Computed values

Within r²SCAN+rVV10, the removal of one surface atom as AuH(g) on initially unpassivated gold (100) surface with hydrogen adsorbed to an areal density of 3.0 atoms/nm² (1.34 nm² cell) (remark: not checked against measurements; an upper bound) is found to have an energy required for removal at the least strongly held site found, any ligands being taken from the surface of 3.24 eV. Within RPBE//r²SCAN+rVV10, the removal of one surface atom as CH(g) on diamond(100)-(2×1), with one H on each dimer atom, after adsorbing 2.0 O per nm² (1.01 nm² cell) (remark: not checked against measurements; a rebuilt layer, which a real surface needn't reach; an upper bound) is found to have an energy required for removal at the least strongly held site found, any ligands being taken from the surface of 7.74 eV. The removal of one surface atom as CS2(g) on hexagonal 4H-SiC(11$\bar{2}$0), initially bare, with S adsorbed at 3.7 per nm² (1.07 nm² cell) was studied in r²SCAN+rVV10 (remark: not checked against measurements; an upper bound), where its energy required for removal at the least strongly held site found, any ligands being taken from the surface equals 5.59 eV. The removal of one surface atom as SiF4(g) on rearranged clean β-Si$_{3}$N$_{4}$(0001) + 9.3 adsorbed HF per nm² (1.50 nm² cell) was studied in rev-vdW-DF2//r²SCAN+rVV10 (remark: not checked against measurements; a rebuilt layer, which a real surface needn't reach; an upper bound), where its energy required for removal at the least strongly held site found, any ligands being taken from the surface equals 1.95 eV. Within r²SCAN+rVV10, the removal of one surface atom as Ir(g) on initially bare Ir(100), after adsorbing 27.2 O per nm² (1.18 nm² cell) (remark: not checked against measurements; a rebuilt layer, which a real surface needn't reach; an upper bound) is found to have an energy required for removal at the least strongly held site found, any ligands being taken from the surface of 7.74 eV. The removal of one surface atom as Ge(g) on clean Si$_{0.5}$Ge$_{0.5}$(100)-p(2×2) with asymmetric dimers after uptake of 19.6 O/nm² (1.23 nm² cell) was studied in RPBE//r²SCAN+rVV10 (remark: not checked against measurements; a rebuilt layer, which a real surface needn't reach; an upper bound; one random arrangement of the alloy), where its energy required for removal at the least strongly held site found, any ligands being taken from the surface equals 3.40 eV. The removal of one surface atom as GeCl4(g) on Ge(100) slab with Cl surface coverage of 7.8 atoms per square nanometre, built from the bare p(2×2) surface with buckled dimers (1.28 nm² cell) was studied in RPBE//r²SCAN+rVV10 (remark: not checked against measurements; a rebuilt layer, which a real surface needn't reach; an upper bound), where its energy required for removal at the least strongly held site found, any ligands being taken from the surface equals 0.55 eV. Within RPBE//r²SCAN+rVV10, the removal of one surface atom as GaF3(g) on GaN(10$\bar{1}$0) with one NH$_{2}$ on each top Ga and one H on each top N, after adsorption of 8.1 HF per nm² (0.99 nm² cell) (remark: not checked against measurements; an upper bound) is found to have an energy required for removal at the least strongly held site found, any ligands being taken from the surface of 2.59 eV. The removal of one surface atom as SiCl(g) on Cl adsorbed on clean Si(111)-2×2 (adatom and rest-atom structure), 1.3 atoms/nm² (1.53 nm² cell) was studied in rev-vdW-DF2//r²SCAN+rVV10 (remark: not checked against measurements; an upper bound), where its energy required for removal at the least strongly held site found, any ligands being taken from the surface equals 5.42 eV. The removal of one surface atom as TiF4(g) on fluorinated anatase TiO2(101), with 5.2 terminal F and 5.2 bridging F per nm², after replacing 5.2 O per nm² by 2 F each (1.16 nm² cell) was studied in r²SCAN+rVV10 (remark: not checked against measurements; a rebuilt layer, which a real surface needn't reach; an upper bound), where its energy required for removal at the least strongly held site found, any ligands being taken from the surface equals 4.13 eV.